First-principles data

BiFrNa2, (010) surface slab, with a thickness of about 8 Å, orientation given in the ordered crystal's own axes by TASK => calculated smallest direct gap 1.541 eV
SnGeBi4Te8 (P2/m), sheet, 2 layers by HSE06 hybrid DFT => calculated smallest direct gap 1.056 eV, hole mass (harmonic mean over directions) 0.991 m_e
NaBaAgSnSe4 (I-4), (100) surface, 14.8 Å film by HSE06 hybrid DFT => calculated smallest direct gap 2.092 eV
Ni3Rb2S4(110) surface (Fmmm, #69), thickness t = 5.0 Å by HSE06 hybrid DFT => calculated smallest direct gap 0.867 eV
F6RaSn (R-3, #148) by HSE06 hybrid DFT => calculated smallest direct gap 7.547 eV
CdO (cadmium(II) oxide) (Pm-3n, #223), (001) slab, thickness t = 11.4 Å by N12 => calculated smallest direct gap 0.153 eV [experimental value: CdO (Fm-3m): smallest direct gap 2.29 eV (polycrystal, optical, degenerate n-type, annealed at 1000 C, Burstein shifted, photocurrent spectroscopy)]
ordered Hf0.5Zr0.5SSe (C2/m, #12) by SCAN+rVV10 => calculated smallest direct gap 1.044 eV
HfIn2O5, (001) surface slab, with a thickness of about 11 Å, orientation given in the ordered crystal's own axes by vdW-DF => calculated smallest direct gap 2.133 eV
CeO6Ti2(11-20) surface (P-31m, #162), thickness t = 10.1 Å by HSE06 hybrid DFT => calculated smallest direct gap 3.727 eV [experimental value: bulk CeO6Ti2 (C2/m): band gap 2.7 eV]
Br2CuLi4N(100) surface (Immm, #71), thickness t = 3.6 Å by HISS+SOC => calculated smallest direct gap 3.438 eV
ordered HgSe0.2Te0.8(100) surface (I-4, #82), thickness t = 5.1 Å by HSE06 hybrid DFT => calculated smallest direct gap 2.676 eV
CdCl6InRb (P312, #149) by HISS => calculated smallest direct gap 5.718 eV
Br5Cs2ITi(100) surface (I4mm, #107), thickness t = 3.8 Å by r2SCAN meta-GGA => calculated smallest direct gap 1.711 eV
Mg3MoN4(001) surface (C2/m, #12), thickness t = 12.1 Å by HSE06 hybrid DFT => calculated smallest direct gap 3.229 eV
GaI4Y (C2/m, #12), 2D sheet, 1L by HSE06 hybrid DFT => calculated smallest direct gap 2.158 eV, hole mass (harmonic mean over directions) 0.617 m_e
NaBa2O6I (Fm-3m), (110) surface, 8.8 Å film by HSE06 hybrid DFT => calculated smallest direct gap 3.915 eV
ordered Sc0.4In0.2Al0.4N(010) surface (Imm2, #44), thickness t = 8.8 Å by HSE06 hybrid DFT => calculated smallest direct gap 2.731 eV
Ca6OSn2 (P-3m1, #164) by HSE06 hybrid DFT => calculated smallest direct gap 0.440 eV, hole mass (harmonic mean over directions) 0.180 m_e
AlGaSe3 (Cmc21, #36), 2D sheet, 3 ML by r²SCAN+D4 => calculated smallest direct gap 2.470 eV
USbAsO6 (Cm) by r²SCAN+D3(BJ) => calculated smallest direct gap 1.603 eV
Cu2Se3Si(100) surface (Cmc21, #36), thickness t = 5.7 Å by HISS => calculated smallest direct gap 2.989 eV
AlBiO6Sr2(100) surface (I4/m, #87), thickness t = 11.1 Å by HSE06 hybrid DFT => calculated smallest direct gap 1.712 eV
H2S2Sr (P-3m1, #164), 2D sheet, 4 ML by HSE06+D3 => calculated smallest direct gap 4.835 eV, hole mass (harmonic mean over directions) 0.803 m_e
KScSe2, (11-20) surface slab, ~14 Å thick, indexed on the ordered crystal's axes, outermost K replaced by Ag by HSE06 hybrid DFT => calculated smallest direct gap 2.356 eV